First-principles data

Within MACE-MPA-0 (machine-learned potential), Al3In (space group Pm-3m) is found to have a longitudinal speed of sound in a polycrystal of 4.129 km/s, a transverse speed of sound in a polycrystal of 1.859 km/s and an elastic Debye temperature of 234.5 K.
Experimentally, BaPbO3 (phase not stated) has a Debye temperature of 166 K (oxygen-deficient, n-type). Within SevenNet-l3i5 (machine-learned potential), cubic perovskite barium lead oxide is found to have a longitudinal speed of sound in a polycrystal of 4.822 km/s, a transverse speed of sound in a polycrystal of 2.765 km/s and an elastic Debye temperature of 358.8 K.
Within PET-OMAD-S (machine-learned potential), cubic perovskite lead hafnium oxide is found to have a longitudinal speed of sound in a polycrystal of 5.279 km/s, a transverse speed of sound in a polycrystal of 2.902 km/s and an elastic Debye temperature of 400.8 K.
As measured, unstrained ZrN (B1, Fm-3m) has a Debye temperature of 515 K (calorimetric, computed per mole of metal atoms only, low-temperature specific heat). Within SevenNet-l3i5 (machine-learned potential), zirconium(III) nitride (space group Fm-3m) (with the lattice vectors of TiN) is found to have a longitudinal speed of sound in a polycrystal of 10.54 km/s, a transverse speed of sound in a polycrystal of 4.932 km/s and an elastic Debye temperature of 777.7 K.
SnP2 (space group Pa-3) was studied in MACE-MPA-0 (machine-learned potential), where its longitudinal speed of sound in a polycrystal equals 4.745 km/s, its transverse speed of sound in a polycrystal equals 2.773 km/s and its elastic Debye temperature equals 329.5 K.
Measurements on Ge (Fd-3m) at ambient pressure find a longitudinal speed of sound of 5400 m/s, or 5.4 km/s (low frequency), a transverse speed of sound of 3.18 km/s (298 K, quasi-isotropic) and a Debye temperature of 373 K (calorimetric). germanium (pressure: 3 GPa) was studied in PBE, where its longitudinal speed of sound in a polycrystal equals 5.072 km/s, its transverse speed of sound in a polycrystal equals 3.007 km/s and its elastic Debye temperature equals 349.6 K.
When HgTe (F-43m) is measured, the longitudinal speed of sound is 2.76 km/s (298 K) and the Debye temperature is 142.8 K (from elastic constants, limit T to 0 K). coloradoite (mercury(II) telluride) was studied in PET-OMat-S (machine-learned potential), where its longitudinal speed of sound in a polycrystal equals 2.840 km/s, its transverse speed of sound in a polycrystal equals 1.547 km/s and its elastic Debye temperature equals 154.1 K.
Within PET-OMat-S (machine-learned potential), TiMoCo4 (space group F-43m) is found to have a longitudinal speed of sound in a polycrystal of 6.238 km/s, a transverse speed of sound in a polycrystal of 3.506 km/s and an elastic Debye temperature of 506.4 K.
In experiments on YPd3 (Pm-3m), the Debye temperature is 312 K (polycrystal, calorimetric, low-temperature specific heat). L12 YPd3 was studied in PET-OMat-S (machine-learned potential), where its longitudinal speed of sound in a polycrystal equals 4.369 km/s, its transverse speed of sound in a polycrystal equals 2.230 km/s and its elastic Debye temperature equals 286.2 K.
Within PET-OMat-S+D3(BJ) (machine-learned potential), HLuO2 (space group Pa-3) (with the lattice vectors of HInO2) is found to have a longitudinal speed of sound in a polycrystal of 5.496 km/s, a transverse speed of sound in a polycrystal of 2.701 km/s and an elastic Debye temperature of 424.4 K.
Within PET-MAD-S 1.6+D3(BJ) (machine-learned potential), silver metaniobate (space group Fd-3m) is found to have a longitudinal speed of sound in a polycrystal of 5.535 km/s, a transverse speed of sound in a polycrystal of 2.850 km/s and an elastic Debye temperature of 394.2 K.
dicesium tin hexaiodide (space group Fm-3m) was studied in MACE-MPA-0 (machine-learned potential), where its longitudinal speed of sound in a polycrystal equals 1.758 km/s, its transverse speed of sound in a polycrystal equals 0.871 km/s and its elastic Debye temperature equals 80.02 K.
CsLiTa2O6 (space group Fm-3m) (pressure: 2.5 GPa) was studied in PET-OMat-S (machine-learned potential), where its longitudinal speed of sound in a polycrystal equals 6.874 km/s, its transverse speed of sound in a polycrystal equals 3.988 km/s and its elastic Debye temperature equals 557.8 K.
PtCu3 (space group Pm-3m) was studied in SevenNet-l3i5 (machine-learned potential), where its longitudinal speed of sound in a polycrystal equals 4.482 km/s, its transverse speed of sound in a polycrystal equals 2.202 km/s and its elastic Debye temperature equals 313.8 K.
cubic chromium(III) nitride was studied in CHGNet 0.3.0 (machine-learned potential) (remark: not the ground state), where its longitudinal speed of sound in a polycrystal equals 6.040 km/s, its transverse speed of sound in a polycrystal equals 2.710 km/s and its elastic Debye temperature equals 437.6 K.
Within PBEsol, AlGaPSb (space group Pm) is found to have a longitudinal speed of sound in a polycrystal of 5.215 km/s, a transverse speed of sound in a polycrystal of 2.971 km/s and an elastic Debye temperature of 340.0 K.
NaCl-type tin monophosphide was studied in PET-OMAD-S (machine-learned potential), where its longitudinal speed of sound in a polycrystal equals 4.781 km/s, its transverse speed of sound in a polycrystal equals 2.701 km/s and its elastic Debye temperature equals 324.6 K.
In experiments on NiO (Fm-3m), the longitudinal speed of sound is 6.58 km/s (298 K), the transverse speed of sound is 3.65 km/s (298 K) and the Debye temperature is 578 K (NaCl type, from elastic constants). Within rigid-ion Morse (force field), nickelous oxide (space group Fm-3m) (remark: not the ground state) is found to have a longitudinal speed of sound in a polycrystal of 7.184 km/s, a transverse speed of sound in a polycrystal of 4.147 km/s and an elastic Debye temperature of 654.4 K.
In the lab, PbTe (Fm-3m) shows a longitudinal speed of sound of 2910 m/s (300 K, ultrasonic pulse-echo), a transverse speed of sound of 1559 m/s and a Debye temperature of 125 K (cubic, single crystal). Within rSCAN, altaite (lead monotelluride) is found to have a longitudinal speed of sound in a polycrystal of 3.108 km/s, a transverse speed of sound in a polycrystal of 1.819 km/s and an elastic Debye temperature of 183.8 K.
ordered In0.75Ga0.25P (space group P-43m) (with the lattice vectors of In3GaAs4) was studied in PBE (remark: doubtful), where its longitudinal speed of sound in a polycrystal equals 4.176 km/s, its transverse speed of sound in a polycrystal equals 2.575 km/s and its elastic Debye temperature equals 278.1 K.
As measured, AuAl2 (Fm-3m) has a Debye temperature of 192 K (from 197Au recoil-free fraction, Mössbauer recoil-free fraction). fluorite-type gold dialuminide was studied in PET-MAD-S 1.6 (machine-learned potential), where its longitudinal speed of sound in a polycrystal equals 4.484 km/s, its transverse speed of sound in a polycrystal equals 2.252 km/s and its elastic Debye temperature equals 285.6 K.
fluorite-type PtSn2 (space group Fm-3m) was studied in PET-OMat-S (machine-learned potential), where its longitudinal speed of sound in a polycrystal equals 3.105 km/s, its transverse speed of sound in a polycrystal equals 0.684 km/s and its elastic Debye temperature equals 81.36 K.
As measured, Si (Fd-3m) at ambient pressure has a Debye temperature of 647 K. As measured, Si (cubic, Fd-3m) at ambient pressure has a transverse speed of sound of 5.3 km/s. As measured, Si (diamond structure, Fd-3m) at ambient pressure has a longitudinal speed of sound of 8433 m/s. Within CHGNet 0.3.0 (machine-learned potential), elemental silicon (pressure: 3 GPa) is found to have a longitudinal speed of sound in a polycrystal of 9.194 km/s, a transverse speed of sound in a polycrystal of 4.848 km/s and an elastic Debye temperature of 595.9 K.
CsCl-type AlRh (with the lattice vectors of FeRh) was studied in MACE-MPA-0 (machine-learned potential), where its longitudinal speed of sound in a polycrystal equals 6.326 km/s, its transverse speed of sound in a polycrystal equals 3.506 km/s and its elastic Debye temperature equals 485.7 K.